First-principles data

With DFT-r2SCAN, we obtain for an H atom (of a hydroxyl; nearest O at 0.970 and 2.33 Å; its O has Ga at 2.00 Å (which has 6 O), In at 2.17 Å (4 O)) at interstitial H (charge -1; as a hydroxyl; nearest metals In at 2.6 Å, Ga at 2.6 Å, Ga at 2.8 Å, In at 2.8 Å and In at 3.1 Å) in non-crystalline In–Ga–Zn oxide with [In]:[Ga]:[Zn] = 10:1:1 (remark: such values missed their lab check, which had only other elements; a learned potential made the glass; it may ionize in a larger cell; metals trap two of the electrons, and in HSE06 such forms are almost never as stable as charge +1; includes a lasting rearrangement of the glass) a quadrupole coupling C_Q of ²H of 0.288 MHz and a field-gradient asymmetry η of 0.06.

Calculations on an H atom (neighbours In at 1.80 Å (which has 5 O), In at 2.36 Å (6 O); nearest O at 2.55 and 2.57 Å) at an O vacancy holding one H (charge +1; as H on metal; the missing O was bonded to 2 In and 2 Ga; nearest metals In at 2.0 Å, Ga at 2.3 Å, In at 2.3 Å, Ga at 2.4 Å and In at 2.9 Å) in non-crystalline In–Ga–Zn oxide with [In]:[Ga]:[Zn] = 3:2:1 with DFT-r2SCAN (remark: such values missed their lab check, which had only other elements; a learned potential made the glass) yield a quadrupole coupling C_Q of ²H of 0.050 MHz and a field-gradient asymmetry η of 0.15.